DFT results

Q: What does r2SCAN+rVV10 give for Ge₂TeI₂ (R-3m)?
A: The volumetric mass density is 5.51 g/cm^3, the energy relative to competing phases is 34 meV atom⁻¹ and the E_coh is 2.88 eV per atom.